{"compound": "trigonal RbLiGeF6", "space_group": "P312", "method": "PET-MAD-S 1.6 (machine-learned potential)", "V/N [Å^3/atom]": 15.4}
{"compound": "monoclinic ordered Hf0.5Zr0.5S1.5Te0.5", "space_group": "Cm", "method": "r²SCAN+D3(BJ)", "softest optical mode frequency at q = 0 (negative if unstable) [1/cm]": 64.70}
{"compound": "trigonal ordered Hg0.25Mg0.75Se0.75Te0.25", "space_group": "P3m1", "system": "+2.4% biaxial strain in the (11-20) plane", "method": "r2SCAN", "remark": "without LO-TO splitting", "highest Γ-point phonon frequency [1/cm]": 287}
{"compound": "rhombohedral CdNiC2O6", "space_group": "R-3", "system": "-2% biaxial strain in the (0001) plane", "method": "sX-LDA", "calculated bandgap energy [eV]": 5.40}
{"compound": "tetragonal strontium platinum hydride Sr2PtH4", "space_group": "I4/mmm", "method": "N12-SX", "softest optical mode frequency at q = 0 (negative if unstable) [1/cm]": 85.00}
{"compound": "orthorhombic ordered GaP0.75Sb0.25", "space_group": "Amm2", "method": "LC-ωPBE", "V/N [Å^3/atom]": 21.3}
{"compound": "tetragonal ordered Al0.5In0.5N", "space_group": "P-4m2", "system": "+3% uniaxial strain along [100]", "method": "PBEsol", "strain energy [meV per atom]": 7.253, "uniaxial normal stress (compression negative) [GPa]": 6.042}
{"compound": "tetragonal LaYAuZn intermetallic", "space_group": "P4mm", "method": "PBEsol", "DOS within ~0.2 eV of EF [states/eV per atom]": 0.868, "Fermi velocity averaged over the Fermi surface [10⁵ m/s]": 3.079, "G_VRH [GPa]": 28.57, "E_VRH [GPa]": 75.51, "elastic modulus C11 [GPa]": 98.34, "elastic modulus C12 [GPa]": 59.51}
{"compound": "rhombohedral ordered GaP0.8Sb0.2", "space_group": "R3m", "system": "at 4.5 GPa", "method": "r2SCAN", "softest optical mode frequency at q = 0 (negative if unstable) [1/cm]": 41.01}
{"compound": "Pt", "space_group": "R-3m", "method": "PBEsol", "ρph(300 K) in the ab plane [uOhm cm]": 13.38, "phonon resistivity ρph parallel to c at T = 300 K [uOhm cm]": 20.74, "electron-phonon coupling parameter": 0.692, "electron mean free path (EMFP) at 300 K [nm]": 3.612, "observed": "Pt (Fm-3m): resistivity = 10.6 μΩ cm (bulk), resistivity = 10.6 μΩ cm (wire), electron–phonon coupling constant = 0.6 (empirical, from tunnelling, Tc and specific heat)"}
{"compound": "orthorhombic Ti3GaAl2 intermetallic", "space_group": "Cmmm", "method": "HSE12s", "V/N [Å^3/atom]": 15.8}
{"compound": "rhombohedral Pb3CdS2Se2", "space_group": "R3m", "method": "PBEsol", "remark": "without LO-TO splitting", "highest Γ-point phonon frequency [1/cm]": 228}
{"compound": "cubic LiSc3Pd4 intermetallic", "space_group": "Im-3m", "method": "PET-OMAD-S (machine-learned potential)", "V/N [Å^3/atom]": 16.5}
{"compound": "tetragonal strontium calcium antimonide SrCaSb", "space_group": "I4/mmm", "system": "at 6 GPa", "method": "PBEsol", "V/N [Å^3/atom]": 29.2}
{"compound": "orthorhombic Mg3HfTi2Ir3Ga3", "space_group": "Imm2", "method": "PBEsol", "remark": "doubtful", "hole effective mass (harmonic mean over directions) [m0]": 0.648}
{"compound": "orthorhombic magnesium molybdenum phosphide Mg3MoP4", "space_group": "Pmn2_1", "system": "-0.5% uniaxial strain along [100]", "method": "PBEsol", "V/N [Å^3/atom]": 23.4}
{"compound": "VN", "space_group": "I4/mmm", "system": "on the lattice of FeN", "method": "HSE06", "DOS within ~0.4 eV of EF [states/eV per atom]": 0.736, "highest Gamma-point phonon wavenumber of the calculated cell [1/cm]": 435.9}
{"compound": "monoclinic AgAl4 intermetallic", "space_group": "C2/m", "method": "PBEsol", "V/N [Å^3/atom]": 16.3}
{"compound": "orthorhombic vanadium niobium nitride V3NbN4", "space_group": "Pmm2", "method": "SevenNet-0 (machine-learned potential)", "formation enthalpy [eV atom⁻¹]": -0.95}
{"compound": "Mn3PtN", "space_group": "P-4m2", "method": "PBEsol", "θD from the mean sound velocity [K]": 456.6}
{"compound": "tetragonal cesium lithium cadmium telluride CsLiCdTe2", "space_group": "I-4m2", "method": "PBEsol", "hole effective mass (harmonic mean over directions) [m0]": 0.412, "G_VRH [GPa]": 12.45, "E_VRH [GPa]": 31.06, "elastic modulus C11 [GPa]": 45.13, "elastic modulus C12 [GPa]": 8.13}
{"compound": "tetragonal Al4N2PAs", "space_group": "I-42m", "method": "r2SCAN", "softest optical mode frequency at q = 0 (negative if unstable) [1/cm]": 177.8}
{"compound": "cubic NiCuAl2 intermetallic", "space_group": "Fm-3m", "method": "PBEsol", "elastic modulus C44 [GPa]": 117.4, "free-carrier plasma energy averaged over all directions [eV]": 7.183, "directionally averaged resistivity–mean free path product [10⁻¹⁶ Ω m²]": 9.743, "VRH Poisson's ratio": 0.312, "longitudinal sound velocity vl (polycrystalline) [km/s]": 6.381, "aggregate shear-wave velocity VS [km/s]": 3.336}
{"compound": "tetragonal AuCu5Ga2 intermetallic", "space_group": "I4/mmm", "method": "PBEsol", "DOS within ~0.2 eV of EF [states/eV per atom]": 0.305}